DFT results

With r2SCAN+rVV10, we obtain for a surface Ga atom (bonded to H and 3 N; 0.1 Å above the adsorbate-free surface's top heavy atom; one of 2 alike) beside reacted trisilylamine (split into H7NSi3 (on N) and 2 × H (on Ga)) on pristine GaN (10$\bar{1}$0) facet (coverage 1.01 per nm²) (remark: other products may be lower) a r(Ga-H) of 1.55 angstrom, a shortest Ga–N bond length of 1.94 angstrom and a longest Ga-N bond distance of 2.05 angstrom.

Calculations on a surface Ga atom (bonded to H and 3 O; 0.1 Å above the adsorbate-free surface's top heavy atom) beside reacted SiH4 (split into SiH3 (on O) and H (on Ga)) on β-Ga$_2$O$_3$ (010) surface without adsorbates (coverage 0.73 per nm²) with r2SCAN+rVV10 (remark: the surface is metastable, as it has a lower form; other products may be lower) yield a r(Ga-H) of 1.53 angstrom, a shortest Ga–O bond length of 1.85 angstrom and a longest Ga-O bond distance of 1.96 angstrom.